Computed values

DFT (PBEsol) predicts that AuPt2Zn3 (space group P4/mmm, no. 123) has a wavenumber of the lowest-lying optical phonon at the Brillouin zone centre (negative if imaginary) of 46.17 cm⁻¹.